At the rev-vdW-DF2 on r2SCAN+rVV10 geometries level, one triplet O2 molecule in borosilicate glass with an atomic ratio B:Si = 4:15 (modeled as Si<sub>30</sub>B<sub>8</sub>O<sub>72</sub>) (most stable site in a single supercell, center 3.22 Å from the nearest unperturbed host atom, shortest guest–host distance d(O–B) = 3.16 Å) (remark: not checked against measurements; the glass is a bond-switching model; the search can miss sites where the gas takes an electron or reacts) shows an insertion energy (from the gas phase, negative when bound) of -0.27 eV.
At the optB86b-vdW on r2SCAN geometries level, Sb on N's site in HfN in Fm-3m (remark: not checked against measurements) shows a solution energy of Sb relative to bulk Sb and N<sub>2</sub> of 10.17 eV.
At the r2SCAN level, Fe on Si's site in WSi2 in I4/mmm (rich limits set by the pure elements or spontaneous vacancies, ignoring other compounds) (remark: not checked against measurements; may not be converged with the cell's size) shows a defect formation energy of dissolved Fe, W-rich chemical potentials, bulk Fe reference of 1.13 eV and a defect formation energy of dissolved Fe, Si-rich chemical potentials, bulk Fe reference of 1.60 eV.
At the r2SCAN level, an extra Rh atom in ordinary-density amorphous SiO<sub>2</sub> built by bond switching (charge state -1, E<sub>F</sub> at midgap, averaged over the lowest-energy site of each cell) (remark: not checked against measurements; the glass is a bond-switching model) shows a formation energy in the Rh-rich limit (bulk Rh reference) of 5.20 eV and a solution energy relative to an isolated Rh atom of -0.20 eV.
According to r2SCAN+rVV10 on rescaled r2SCAN geometries, boron trapped by the nitrogen vacancy in Ti<sub>2</sub>AlN in P6<sub>3</sub>/mmc (B adjacent to 6 Ti, counting the cost of creating the vacancy, α-rhombohedral boron as B source, pure N as sink for the removed atom) (remark: not checked against measurements) has a dissolution energy neglecting zero-point vibrations of 3.13 eV.
According to PBEsol on r2SCAN geometries, the niobium interstitial (Nb<sub>i</sub>) in molybdenum disilicide in I4/mmm (remark: not checked against measurements; may not be converged with the cell's size; it pushes an atom of Mo off its site) has a Nb defect formation energy (reference: elemental bulk Nb) of 7.15 eV.
At the PBEsol on r2SCAN geometries level, K on Ti's site in TiSi2 in Cmcm (rich limits set by the pure elements or spontaneous vacancies, ignoring other compounds) (remark: not checked against measurements) shows a defect formation energy of dissolved K, Ti-rich chemical potentials, bulk K reference of 6.06 eV and a defect formation energy of dissolved K, Si-rich chemical potentials, bulk K reference of 4.05 eV.
At the PBEsol on r2SCAN geometries level, an Be atom inserted into amorphous Ta<sub>39</sub>Al<sub>14</sub>N<sub>47</sub> (starting positions at the largest voids, after relaxation, mean over sites) (remark: not checked against measurements; a learned potential made the glass) shows a formation energy in the Be-rich limit (bulk Be reference) of 0.24 eV.
At the RPBE on r2SCAN geometries level, a sodium-on-vanadium substitution (Na<sub>V</sub>) in divanadium nitride in P-31m (remark: not checked against measurements) shows a solution energy of Na relative to bulk Na and bulk V of 3.44 eV.
According to r2SCAN+rVV10, one Ne atom in amorphous MgAl2O4 (at one cell's lowest site, centred 2.65 Å from the nearest atom of the undisturbed glass, closest contact Ne to O 2.70 Å) (remark: not checked against measurements; a learned potential made the glass) has an insertion energy (from the gas phase, negative when bound) of -0.03 eV and a ZPE term in the dissolution energy of 0.02 eV.
At the r2SCAN on r2SCAN+rVV10 geometries level, one N2 molecule in amorphous LaAlO3 (at one cell's lowest site, centred 2.43 Å from the nearest atom of the undisturbed glass, closest contact N to O 2.57 Å) (remark: not checked against measurements; a learned potential made the glass; bonds of the glass change) shows an insertion energy (from the gas phase, negative when bound) of 1.36 eV.
At the rev-vdW-DF2 on r2SCAN+rVV10 geometries level, one triplet O2 molecule in Ta<sub>2</sub>O<sub>5</sub> in non-crystalline form (lowest-energy solute site in one amorphous cell, centred 2.51 Å from the nearest atom of the solute-free host, minimum solute–host separation r(O–O) = 2.62 Å) (remark: not checked against measurements; a learned potential made the glass; the search can miss sites where the gas takes an electron or reacts) shows an insertion energy (from the gas phase, negative when bound) of 0.10 eV.
According to RPBE on r2SCAN geometries, a nickel-on-carbon substitution (Ni<sub>C</sub>) in Ti<sub>2</sub>AlC in P6<sub>3</sub>/mmc (remark: not checked against measurements) has a heat of solution of nickel (references: bulk Ni, diamond-phase carbon) of 2.94 eV.
According to RPBE on r2SCAN geometries, the cobalt interstitial (Co<sub>i</sub>) in hafnium carbide in Fm-3m (remark: not checked against measurements) has a Co defect formation energy (reference: elemental bulk Co) of 5.68 eV.
At the optB86b-vdW on r2SCAN geometries level, interstitial Cd in VN in P-6m2 (remark: not checked against measurements; a structure wasn't relaxed in its final electronic state; it pushes an atom of V off its site) shows a Cd defect formation energy (reference: elemental bulk Cd) of 15.56 eV.
According to optB86b-vdW on r2SCAN geometries, an yttrium-on-titanium substitution (Y<sub>Ti</sub>) in titanium nitride in Fm-3m (chemical-potential range limited by precipitation of the pure elements or by vacancies forming spontaneously, without other compounds as competing phases) (remark: not checked against measurements) has a defect formation energy of dissolved Y, Ti-rich chemical potentials, bulk Y reference of 0.57 eV and a defect formation energy of dissolved Y, N-rich chemical potentials, bulk Y reference of -1.94 eV.